Calculated properties

When a Mg–Si defect pair (Mg_In–Si_In) in cubic indium oxide is calculated with hybrid DFT (HSE06) (remark: the host may rearrange around Mg_In–Si_In(+2); shallow levels aren't counted), the highest stable charge state is 2 e.
When orthorhombic rubidium peroxide (101) in Immm (outermost layer Rb, subsurface 2 O, from the bulk band edges) is calculated with DFT (r2SCAN) (remark: The ionisation energy lies outside the usual range, so it may be wrong), the electron affinity χ is -0.51 eV.
We ran hybrid DFT (HSE06) on an O vacancy defect (Vac_O) in hexagonal ZrK₂Si₃O₉ in P6₃/m (Wyck. 6h, x/a = 0.48, y/b = 0.39, z/c = 0.25) and found that its ε(2+/0) − E_v is 3.09 eV and its E_c − ε(2+/0) is 3.59 eV.
We ran hybrid DFT (HSE06) on interstitial Ag (Agᵢ) diffusion in bixbyite yttrium oxide (1+ charge state) (remark: this method missed its lab check) and found that its activation energy for 3D migration is 0.47 eV.